[DFT (r2SCAN)] Cd2Th [P6/mmm], (11-20) surface, d_slab = 12.6 Å: surface energy γ = 1.06 J/m^2
[PBE+D3(BJ)] ordered InSe0.5S0.5 [Cm]: cell volume per atom = 27.8 Å3/atom
[PBE+D3] CuAl, (110) film, about 10 Å thick: WF = 4.49 eV
[DFT (r2SCAN)] ordered Si0.5Ge0.5O2 [I41md]: cell volume per atom = 8.6 Å3/atom
[DFT (r2SCAN)] CrOCl, Se substitutional on Cl in a sheet, doped with 25% selenium (remark: doubtful): electron affinity = 5.45 eV
[DFT (PBE)] W2Mo5 [C2/m], (001) surface, 15.7 Å film: mean NN distance = 2.663 Å, slab thickness between the outermost nuclei = 14.52 Å, minimum nearest-neighbour distance = 2.569 Å
[MACE-MPA-0 (machine-learned potential)] Co2FeWP2 [Pmn21]: wavenumber of the lowest-lying optical phonon at the Brillouin zone centre (negative if imaginary) = 89.67 cm⁻¹
[r²SCAN+D4] ordered In0.75Ga0.25Se [Pm], two-dimensional crystal, thickness of 2 layers (remark: doubtful): electron affinity = 4.51 eV
[PET-MAD-S 1.6 (machine-learned potential)] ordered Ga0.25Al0.75As [Pm]: cell volume per atom = 22.9 Å3/atom
[HSEsol] HgP4 [P21/c]: theoretical largest gap near E_F = 1.243 eV, theoretical E_LUMO − E_HOMO = 1.243 eV
[HSE06@PBE] ZrSeS2, sheet (remark: doubtful): ionization energy = 6.19 eV
[revPBE] ordered CdS0.5Se0.5 [P3m1], neutral native Cd interstitial, 36-site supercell, all Δμ = 0 relative to the elemental phases (remark: doubtful: it includes the strain energy of another functional's geometry): formation enthalpy = 2.47 eV